Computed values

## KIn3Cl4 (P2_1/m, no. 11), (001) facet
r²SCAN+rVV10 results
ionization potential: 5.45 eV

## KLa3P2Te2 (R-3m, no. 166), (0001) facet
r²SCAN+rVV10 results
ionization potential: 2.01 eV

## MgPt3O6 (Cmmm, no. 65), (021) facet
r2SCAN results
ionization potential: 5.98 eV

## PbS2 (I4/mcm, no. 140), (112) facet
r²SCAN+rVV10 results
ionization potential: 4.30 eV

## RbMgP (P4/nmm), (001) surface
r²SCAN+rVV10 results
ionization potential: 1.74 eV

## SnCl2F2 (I4/mmm), (001) surface
rev-vdW-DF2 results
ionization potential: 8.17 eV

## BaGaSiH (P3m1, no. 156), (11-20) facet
r²SCAN+rVV10 results
ionization potential: 3.64 eV

## La(CN)3 (Fm-3m, no. 225), (100) facet
r²SCAN+rVV10 results
ionization potential: 7.37 eV

## LaAgTiO4 (P4/nmm, no. 129), (001) facet
r2SCAN results
ionization potential: 5.56 eV

## CsCe2N3 (P-3m1, no. 164), (0001) facet
r²SCAN+rVV10 results
ionization potential: 1.01 eV

## MgAl2Se4 (R-3m, no. 166), (0001) facet
r²SCAN+rVV10 results
ionization potential: 5.20 eV

## MgIBr (P-3m1), (0001) surface
r²SCAN+rVV10 results
ionization potential: 6.46 eV

## ThNBr (P4/nmm), (001) surface
r²SCAN+D4 results
ionization potential: 6.18 eV

## TlCl2 (I4_1/a, no. 88), (101) facet
r²SCAN+rVV10 results
ionization potential: 6.96 eV

## BiTaBr6 (P-6m2, no. 187), (11-21) facet
optB86b-vdW results
ionization potential: 4.64 eV

## SnS2 (Fd-3m, no. 227), (111) facet
r²SCAN+rVV10 results
ionization potential: 6.00 eV
experiment: SnS2 (P-3m1): ionisation energy 6.44 eV (single crystal, 300 K, slight surface contamination, possible band bending, XPS)